Mg4ZnS4Te (I-4)
functional: rSCAN
remark: doubtful: it includes the strain energy of another functional's geometry
formation energy from the elements: -1.37 eV atom⁻¹

Mg2CdZnS4 (I-42m)
functional: GGA-PBEsol
mean electronic dielectric constant ε_∞: 5.077
long-wavelength index of refraction (isotropic average): 2.253
birefringence Δn (n_e − n_o): -0.038